Simulation summary

Task: estimate the r2SCAN+rVV10 result for hexagonal Nb4AlC3(0001) deposited on cubic SiGe(110) (remark: this method failed a lab check: work of separation).
Answer: work of separation 3.68 J/m²

Task: estimate the r2SCAN+rVV10 result for trigonal Se(10-10) deposited on tetragonal GeO2(100), fit 2.
Answer: work of separation 0.281 J/m², shortest distance across 2.99 Å and interface dipole -0.545 eV